## indium gallium aluminum nitride (InGaAlN$_3$) (Cmc2$_1$)
DFT-PBEsol results
effective mass of electrons: 0.17 m0

## CaMgAsI (Pmm2)
PBE+SOC results
effective mass of electrons: 0.21 m0

## ordered Mg$_{0.5}$Zn$_{0.5}$O (P3m1), (0001)-plane biaxial strain: +2%
DFT-PBEsol results
effective mass of electrons: 0.26 m0

## ordered Sc$_{0.25}$In$_{0.75}$N (Cm), (001)-plane biaxial strain: +1.6%
DFT-PBE results
effective mass of electrons: 0.12 m0

## orthorhombic SnSe (Pnma), +2.4% biaxial (100) strain at constant perpendicular cell length
DFT (LDA) results
effective mass of electrons: 0.22 m0

## ZrGeO$_4$ (Pmn2$_1$)
DFT-PBE results
effective mass of electrons: 0.38 m0

## InGaS2, sheet
DFT-PBEsol results
effective mass of electrons: 0.21 m0

## Ge4Se3Te (Pm)
vdW-DF-cx results
effective mass of electrons: 0.22 m0

## TiSi$_2$O$_6$ (C2)
rev-vdW-DF2 results
remark: doubtful
effective mass of electrons: 7.86 m0

## Ti2N2O (Cmc21), +2% uniaxial strain along [100]
DFT-PBEsol results
remark: doubtful: the k-points may have missed a band edge, or a crossing of bands
effective mass of electrons: 1.00 m0

## hafnium tin oxide (Hf$_3$SnO$_8$) (C222)
DFT-PBEsol results
effective mass of electrons: 0.73 m0

## molybdenum oxide (MoO$_3$) (Ama2), using the CrO$_3$ cell parameters
PBE+D3(BJ) results
remark: doubtful
effective mass of electrons: 5.70 m0

## ScGe2SbS5 (P3m1)
DFT (LDA) results
effective mass of electrons: 0.75 m0

## cadmium zinc sulfide (Cd$_5$ZnS$_6$) (R3), (0001)-plane biaxial strain: -2%
DFT-PBEsol results
effective mass of electrons: 0.13 m0

## hafnium tin oxide (HfSnO$_4$) (P2$_1$), using the HfTiO$_4$ cell parameters
DFT-PBE results
effective mass of electrons: 0.76 m0

## In$_8$Te$_2$Se$_3$S$_3$ (Pm), +1.5% biaxial (001) strain at constant perpendicular cell length
PBE+D3(BJ) results
remark: doubtful: the gap is so narrow that the bands may be inverted
effective mass of electrons: 0.07 m0

## lithium tantalum niobium oxide (Li$_2$TaNbO$_6$) (R3), under +1.5% shear between [1$\bar{1}$00] and [11$\bar{2}$0]
DFT-PBEsol results
effective mass of electrons: 1.07 m0

## Y$_4$Ga$_3$BN$_8$ (Pm), using the In$_4$Ga$_3$BN$_8$ cell parameters
DFT-PBE results
effective mass of electrons: 0.30 m0

## CaPb$_3$Se$_2$S$_2$ (P4/mmm)
LAK results
effective mass of electrons: 0.20 m0

## thallium zinc chloride (Tl$_2$ZnCl$_4$) (P2$_1$)
DFT (LDA) results
remark: doubtful: it relaxed to a cell whose proportions differ from the given one's by over 8%
effective mass of electrons: 0.52 m0

## ordered Ge$_{0.5}$Si$_{0.5}$O$_2$ (P2$_1$)
DFT-PBE results
effective mass of electrons: 0.57 m0

## GaAlBN3 (P3m1)
DFT-PBE results
effective mass of electrons: 0.36 m0

## Sn2InNbO6 (Amm2)
AM05 results
effective mass of electrons: 0.77 m0

## zinc tin oxide (ZnSn$_3$O$_4$) (P4mm), using the CdSn$_3$O$_4$ cell parameters
optB88-vdW results
effective mass of electrons: 0.49 m0

## Mg$_2$SnGeO$_6$ (R3)
DFT-PBE results
effective mass of electrons: 0.30 m0

## scandium copper indium oxide (ScCu$_2$InO$_4$) (C2/m)
GLLB-SC results
effective mass of electrons: 0.51 m0

## SnGeSi$_2$O$_8$ (P3m1)
DFT-PBEsol results
effective mass of electrons: 0.58 m0

## ordered LiCl$_{0.8}$Br$_{0.2}$ (I4/mmm), P = 8 GPa
r2SCAN+rVV10 results
effective mass of electrons: 0.43 m0

## LaYGa2O6 (R32), at 10 GPa
DFT-PBEsol results
effective mass of electrons: 0.53 m0

## Ca$_4$GeN$_4$ (P2$_1$/c), +3% biaxial (010) strain at constant perpendicular cell length
DFT-r2SCAN results
effective mass of electrons: 0.35 m0

## rock-salt LiCl (Fm$\bar{3}$m), P = 6 GPa
PW91 results
effective mass of electrons: 0.45 m0

## lithium zinc cadmium arsenide (Li$_4$ZnCd$_3$As$_4$) (P$\bar{4}$3m), P = 4 GPa
DFT-PBE results
effective mass of electrons: 0.03 m0